A neutral Ga vacancy (12-fold site) in Co5Ga6 in C2/m (33-atom cell) was studied in r2SCAN, where its density of states within about 0.4 eV of the Fermi level equals 0.482 states/eV per atom.